{"formula": "reaction TaCp(NH)(CO)* → TaCpN(CO)* + H* on N-terminated ε-TaN(10-11)", "xc": "harmonic transition-state theory on rev-vdW-DF2", "remark": "this method missed its lab check on barriers", "log10 of the forward rate constant in s⁻¹ at 200 °C": 1.8, "log10 of the forward rate constant in s⁻¹ at 300 °C": 3.8, "log10 of the forward rate constant in s⁻¹ at 400 °C": 5.2, "lg(k_rev/s⁻¹) at 300 °C, site-normalised, unit coverages": 0.4}
{"formula": "C–H bond cleavage in adsorbed cyclopentadiene to give adsorbed Cp and H on N/Ti-terminated TiN(100)", "xc": "harmonic transition-state theory on r2SCAN+rVV10//rev-vdW-DF2", "remark": "the same calculation in rev-vdW-DF2 missed its lab check on barriers", "log10 of the forward rate constant in s⁻¹ at 200 °C": 7.8, "log10 of the forward rate constant in s⁻¹ at 300 °C": 8.6, "log10 of the forward rate constant in s⁻¹ at 400 °C": 9.2, "lg(k_rev/s⁻¹) at 300 °C, site-normalised, unit coverages": 2.9, "log₁₀ of the surface reaction probability per collision from the gas phase at 300 °C": -0.9}
{"formula": "the reaction SiCl2SiCl3* → SiCl3* + SiCl2* on Si-terminated Mo3Si(110)", "xc": "harmonic transition-state theory on optB88-vdW//rev-vdW-DF2", "remark": "the same calculation in rev-vdW-DF2 missed its lab check on barriers", "log10 of the forward rate constant in s⁻¹ at 200 °C": 8.3, "log10 of the forward rate constant in s⁻¹ at 300 °C": 9.1, "log10 of the forward rate constant in s⁻¹ at 400 °C": 9.6, "lg(k_rev/s⁻¹) at 300 °C, site-normalised, unit coverages": 4.1}
{"formula": "elementary step CH3CH* + * → CH3C* + H* on tetragonal MoSi2(112) with Si termination", "xc": "harmonic transition-state theory on optB88-vdW//rev-vdW-DF2", "remark": "the same calculation in rev-vdW-DF2 missed its lab check on barriers", "log10 of the forward rate constant in s⁻¹ at 200 °C": 6.0, "log10 of the forward rate constant in s⁻¹ at 300 °C": 7.2, "log10 of the forward rate constant in s⁻¹ at 400 °C": 8.1, "lg(k_rev/s⁻¹) at 300 °C, site-normalised, unit coverages": 3.5}